Simulation summary

crystalline Si₃Ge (P-4m2) with 7.5×10²⁰ cm⁻³ of Al impurities at 2.08% Si-site occupancy, ordered alloy, periodic array of neutral dopants, site beside 2 Si and 2 Ge, at the undoped r2SCAN lattice, site symmetry mm2, no spin-orbit coupling / r²SCAN (remark: the same calculation in HSE06 missed its lab check; another form is close in energy, and other methods may prefer it) / calculated hole-induced band gap change in the pristine host (jellium model, equal carrier density): 0.016 eV / hole effective mass from the plasma frequency (undoped host in jellium, same p): 0.345 m_0 / unscreened plasma energy of the undoped host at the same hole concentration with a jellium background: 1.74 eV
4H-SiC:Bi (P63mc, [Bi] = 1.3×10²¹ cm⁻³, 2.78% of C sites), neutral dopant in a periodic supercell, hexagonal site with 4 Si neighbors, undoped r2SCAN lattice parameters, 3m site symmetry, without SOC / r²SCAN (remark: the same calculation in HSE06 missed its lab check; another form is close in energy, and other methods may prefer it) / calculated host band gap change from the same number of free electrons alone (jellium countercharge, no dopant atoms): -0.012 eV / electron optical mass in the jellium-doped pure host at equal carrier density: 0.443 m_0 / unscreened plasma energy ħω_p of the undoped host at the same electron density in jellium: 2.05 eV
β polymorph of Ga₂O₃ (C2/m) with 9.5×10²⁰ hydrogen atoms per cm³ in place of 1.67% of its oxygen atoms, periodic neutral impurity centers of Cs symmetry, first shell of 3 Ga with 1 in tetrahedral coordination, pristine r2SCAN lattice vectors, non-SOC calculation / r²SCAN (remark: the same calculation in HSE06 missed its lab check; another form is close in energy, and other methods may prefer it) / calculated host band gap change from the same number of free electrons alone (jellium countercharge, no dopant atoms): -0.012 eV / increase in the optical gap ΔEg,opt (undoped host, equal electron density in jellium): 1.039 eV / electron optical mass in the jellium-doped pure host at equal carrier density: 0.425 m_0 / unscreened plasma energy ħω_p of the undoped host at the same electron density in jellium: 1.76 eV
InAs (F-43m) with Cd replacing 1.56% of the In atoms (2.8×10²⁰ cm⁻³), periodically repeated neutral impurity, at the pure host's r2SCAN+rVV10 lattice constants, SOC not included / r²SCAN (remark: the same calculation in HSE06 missed its lab check) / calculated hole-induced band gap change in the pristine host (jellium model, equal carrier density): 0.005 eV / absorption-edge blueshift for the pristine host with as many holes and a uniform compensating background: 0.252 eV / hole effective mass from the plasma frequency (undoped host in jellium, same p): 0.470 m_0 / unscreened plasma energy of the undoped host at the same hole concentration with a jellium background: 0.903 eV
2H-MoSe₂ (space group P63/mmc) with Nb replacing 3.12% of the Mo atoms (5.0×10²⁰ cm⁻³), layered bulk, periodic dopants (q = 0), undoped r2SCAN+rVV10 cell, w/o SOC / TASK on r2SCAN+rVV10 geometries (remark: the same calculation in HSE06 missed its lab check) / calculated hole-induced band gap change in the pristine host (jellium model, equal carrier density): 0.005 eV
GaAs (F-43m) with 6.25% of the As atoms replaced by Se (1.4×10²¹ cm⁻³), non-SOC calculation, ordered array of neutral impurities, host at its undoped r2SCAN lattice constants / TASK on r2SCAN geometries (remark: the same calculation in HSE06 missed its lab check) / calculated host band gap change from the same number of free electrons alone (jellium countercharge, no dopant atoms): -0.020 eV
In2O3 (Ia-3) with Ti on 6.25% of the In sites (1.9×10²¹ cm⁻³), periodic array of neutral dopants, site beside 6 O, at the undoped r2SCAN lattice, site symmetry 2, no spin-orbit coupling / LAK on r2SCAN geometries (remark: the same calculation in HSE06 missed its lab check; another form is close in energy, and other methods may prefer it) / calculated host band gap change from the same number of free electrons alone (jellium countercharge, no dopant atoms): -0.014 eV / increase in the optical gap ΔEg,opt (undoped host, equal electron density in jellium): 1.671 eV / electron optical mass in the jellium-doped pure host at equal carrier density: 0.462 m_0 / unscreened plasma energy ħω_p of the undoped host at the same electron density in jellium: 2.39 eV
Tl-doped Ge (Fd-3m, 3.12 at.% substitutional Tl, 1.4×10²¹ cm⁻³), periodically repeated neutral dopants, lattice constants fixed at the undoped r2SCAN values, no SOC, L-point conduction band edge / LAK on r2SCAN geometries (remark: the same calculation in HSE06 missed its lab check) / calculated hole-induced band gap change in the pristine host (jellium model, equal carrier density): 0.007 eV / absorption-edge blueshift for the pristine host with as many holes and a uniform compensating background: 0.881 eV / hole effective mass from the plasma frequency (undoped host in jellium, same p): 0.329 m_0 / unscreened plasma energy of the undoped host at the same hole concentration with a jellium background: 2.39 eV
2H-MoSe₂ (space group P63/mmc) with Nb replacing 4.17% of the Mo atoms (6.7×10²⁰ cm⁻³), layered bulk, periodic dopants (q = 0), undoped r2SCAN+rVV10 cell, w/o SOC / TASK on r2SCAN+rVV10 geometries (remark: the same calculation in HSE06 missed its lab check) / calculated hole-induced band gap change in the pristine host (jellium model, equal carrier density): 0.006 eV
InAs (F-43m) with Se replacing 1.56% of the As atoms (2.8×10²⁰ cm⁻³), periodically repeated neutral impurity, at the pure host's r2SCAN+rVV10 lattice constants, SOC not included / r²SCAN (remark: the same calculation in HSE06 missed its lab check) / calculated host band gap change from the same number of free electrons alone (jellium countercharge, no dopant atoms): -0.004 eV
cubic SiC (3C, F-43m) doped with 4.5×10²⁰ cm⁻³ As (0.926% of the C sites), non-SOC calculation, ordered array of neutral impurities, host at its undoped r2SCAN lattice constants / r²SCAN (remark: the same calculation in HSE06 missed its lab check) / calculated host band gap change from the same number of free electrons alone (jellium countercharge, no dopant atoms): -0.004 eV / electron optical mass in the jellium-doped pure host at equal carrier density: 0.326 m_0 / unscreened plasma energy ħω_p of the undoped host at the same electron density in jellium: 1.38 eV
Si3Ge (P-4m2) with As on 4.17% of the Si sites (1.5×10²¹ cm⁻³), ordered alloy, periodic array of neutral dopants, site beside 2 Si and 2 Ge, at the undoped r2SCAN lattice, site symmetry mm2, no spin-orbit coupling / TASK on r2SCAN geometries (remark: the same calculation in HSE06 missed its lab check; another form is close in energy, and other methods may prefer it) / calculated host band gap change from the same number of free electrons alone (jellium countercharge, no dopant atoms): -0.044 eV
GaN (P63mc) with Mg on 6.25% of the Ga sites (2.7×10²¹ cm⁻³), periodic array of neutral dopants, at the undoped r2SCAN lattice, no spin-orbit coupling / TASK on r2SCAN geometries (remark: the same calculation in HSE06 missed its lab check) / calculated hole-induced band gap change in the pristine host (jellium model, equal carrier density): 0.077 eV / absorption-edge blueshift for the pristine host with as many holes and a uniform compensating background: 0.566 eV / hole effective mass from the plasma frequency (undoped host in jellium, same p): 1.40 m_0 / unscreened plasma energy of the undoped host at the same hole concentration with a jellium background: 1.64 eV
GaAs (F-43m) with Se replacing 3.12% of the As atoms (6.9×10²⁰ cm⁻³), non-SOC calculation, ordered array of neutral impurities, host at its undoped r2SCAN lattice constants / LAK on r2SCAN geometries (remark: the same calculation in HSE06 missed its lab check) / calculated host band gap change from the same number of free electrons alone (jellium countercharge, no dopant atoms): -0.007 eV
SiGe (F-43m) with 6.25% of the Si atoms replaced by In (1.5×10²¹ cm⁻³), ordered alloy phase, periodic dopants in the neutral charge state, undoped r2SCAN lattice vectors, spin-orbit effects omitted / LAK on r2SCAN geometries (remark: the same calculation in HSE06 missed its lab check) / calculated hole-induced band gap change in the pristine host (jellium model, equal carrier density): 0.030 eV / hole effective mass from the plasma frequency (undoped host in jellium, same p): 0.365 m_0 / unscreened plasma energy of the undoped host at the same hole concentration with a jellium background: 2.35 eV
crystalline Si₃Ge (P-4m2) with 2.5×10²⁰ cm⁻³ of Bi impurities at 0.694% Si-site occupancy, ordered alloy, periodic array of neutral dopants, site beside 2 Si and 2 Ge, at the undoped r2SCAN lattice, site symmetry mm2, no spin-orbit coupling / LAK on r2SCAN geometries (remark: the same calculation in HSE06 missed its lab check; another form is close in energy, and other methods may prefer it) / calculated host band gap change from the same number of free electrons alone (jellium countercharge, no dopant atoms): 0.002 eV